| compound | symmetry | theory | remark | result |
|---|---|---|---|---|
| As2HfNi | P-3m1 | r2SCAN+rVV10 | - | formation enthalpy -0.7 eV/atom |
| AlRhSr | P-62m | r²SCAN | - | density 5.76 g/cc; energy relative to competing phases 299 meV per atom; cohesion energy 4.09 eV/atom; density of states at the Fermi energy 0.37 per eV per atom |
| CoN4Sc2V | P-1 | r²SCAN | the magnetic order is undecided | max. atomic moment 1.91 μB; spontaneous magnetization 0.00 T; absolute DOS spin polarization at E_F 0.00 %; min(E_non-FM) − E_FM -1 meV per magnetic atom |
| Co4Si3 | P21/m | r²SCAN | - | max. atomic moment 1.15 μB; spontaneous magnetization 0.47 T; absolute DOS spin polarization at E_F 37 %; min(E_non-FM) − E_FM 10 meV per magnetic atom |